Calculated properties

crystal & space group & method & remark & formation enthalpy [eV per atom] \\
\hline
tetragonal SrNi$_2$Ge$_2$ & No. 139 & PBE & doubtful: it includes the strain energy of another functional's geometry & -0.49 \\